First-principles data

Compound  Space group  Case  Method  Remark  Result
monoclinic hafnia  -  tungsten replacing hafnium, total spin moment of 0 μB in the +2 charge state and 1 μB in the +1 charge state  HISS  such values missed their lab check  vertical emission energy for radiative capture of an electron by the defect in charge state +2 2.43 eV; vertical defect-to-conduction-band transition energy, initial charge +1 4.43 eV
GaN (gallium nitride)  P6_3mc, hexagonal  P substituting for N at a mixed (a+c) threading dislocation, b = (1/3)⟨11-23⟩, u = [0001], gliding on (1-100), lowest-energy core of those found, linear defect density 1/(10.4 Å)  r2SCAN  this method missed its lab check in Si; the core shifts or is rebuilt, so it depends on the defects' spacing; may not be converged with the cell's size; the clean core glided as it trapped holes  binding energy to the dislocation (positive = attractive) at a Fermi level 0.5 eV above the VBM 3.77 eV; binding energy to the dislocation (positive = attractive) at a Fermi level 1.99 eV above the VBM 3.04 eV
amorphous InGaZnO4 (cooled at 270 K/ps)  -  In atom (bonded to 5 O; 3.54 Å from the defect) at an O vacancy (charge +2; the missing O was bonded to 3 In and 1 Ga; nearest metals In at 2.0 Å, In at 2.2 Å, Ga at 2.8 Å, In at 2.8 Å and In at 3.5 Å)  r2SCAN  such values missed their lab check, which had only other elements; a learned potential made the glass; the structure isn't a minimum in HSE06; includes a lasting rearrangement of the glass  C_Q(¹¹⁵In) 147 MHz; electric-field-gradient (EFG) asymmetry η 0.86
α-quartz silica  P3_221, trigonal  hafnium replacing silicon next to hydrogen at an interstitial site, μ_tot(q = 0) = 1 μB, μ_tot(q = -1) = 0 μB, q = 0 in a metastable atomic configuration  r2SCAN + one-dimensional multiphonon theory with HSE06 coupling  one charge is never the lowest (negative U); one vibration describes it poorly; near or past the s-wave limit, so it only shows fast capture; depends on where the coupling is taken; such values missed their lab check badly, and real capture can be far faster  direct MPE electron capture cross section at 300 K (initial charge 0) 9.1e-14 cm²
diffusion of the As interstitial or interstitialcy along the Σ5 (310)[001] symmetric tilt grain boundary in diamond-cubic Si  -  charge state of the defect: 0  DD-PBE0  not checked against measurements  defect segregation energy E_seg, referenced to the same defect in bulk silicon (negative if bound) -1.42 eV
CO adlayer on the Al-terminated θ-CuAl2(001) surface  -  lateral cell area: 1.46 nm²  RPBE//rev-vdW-DF2  not checked against measurements; the surface itself rearranges; lies above a mixture of thinner and denser layers in rev-vdW-DF2  average adsorption energy per adsorbate at a coverage of 2.7 nm⁻² (negative if bound) -0.21 eV; average adsorption energy per adsorbate at a coverage of 9.6 nm⁻² (negative if bound) -0.10 eV; average adsorption energy per adsorbate at a coverage of 16.4 nm⁻² (negative if bound) 0.15 eV
interstitial O2 in amorphous In-Zn-O (In:Zn = 1:1)  -  sites beside voids, averaged  DD-PBE0  a learned potential made the glass; not checked against measurements, and a related check on crystals missed; the sites that gave a value needn't be typical  (0/1-) CTL below the CBM 0.81 eV
bare (0001)-oriented ruthenium surface  -  Ru atom (in C5H5Ru; bonded to 5 C, and to 3 Ru of the surface) of the adsorbed product of the step RuCp2 → Ru(C5H5)* + C5H5*, adsorption density 0.99 nm⁻²  r2SCAN on r2SCAN+rVV10 geometries  the product may have lower forms  Bader charge on Ru in the ground state 0.19 e; Ru Bader charge (core-hole state, incl. hole charge) -0.10 e; Bader electrons gained by the adsorbate upon core-hole creation (overestimates the charge transfer) 1.18
a-Al2O3 with a surface OH coverage of 7.2 per nm²  -  Mo(CO)6 adsorbed on a full inhibitor layer of bis(dimethylamino)dimethylsilane (bound by SiMe2(NMe2)2 + H* → SiC4H12N* + C2H7N; 1.8 per nm²), slab cell with a surface area of 1.11 nm²  transition-state theory on rev-vdW-DF2//r2SCAN+rVV10  not checked against measurements; one patch of a glass that a learned potential made; the slab has a lower form; with estimated vibrations  lg(k_des/s⁻¹), molecular desorption, T = 150 °C 12.6
C  Fd-3m  interstitial N, charge +1, no free-carrier scattering, 1e20 defects/cm³  PBEsol (partly with r2SCAN force constants) + T-matrix and Boltzmann transport  the same calculation in r2SCAN missed its lab check on dopants that give free carriers; from a small supercell, whose images affect the defect strongly; the force constants are rough  avg. phonon-defect relaxation rate 1/τ_def (f = 4 THz) 1.2 ns⁻¹; avg. phonon-defect relaxation rate 1/τ_def (f = 6 THz) 10 ns⁻¹; avg. phonon-defect relaxation rate 1/τ_def (f = 8 THz) 100 ns⁻¹; avg. phonon-defect relaxation rate 1/τ_def (f = 12 THz) 150 ns⁻¹; avg. phonon-defect relaxation rate 1/τ_def (f = 16 THz) 150 ns⁻¹; avg. phonon-defect relaxation rate 1/τ_def (f = 24 THz) 100 ns⁻¹
polar orthorhombic (Pca21) ZrO2 with Ge on 6.25% of the cation sites  -  stress-free, one quasi-random Zr30Ge2O64 cell  r2SCAN+rVV10  not checked against measurements  calculated E_gap (counting any defect levels) 4.30 eV
gaseous AlMe2(CH2Ph)  -  name: (benzyl)dimethylaluminium  binary-encounter-Bethe (BEB) theory on Hartree-Fock orbitals with an ωB97M-V threshold  not checked against measurements  maximum total electron ionization cross section σ_max 24.1 Å²; incident electron energy at maximum ionization cross section 71 eV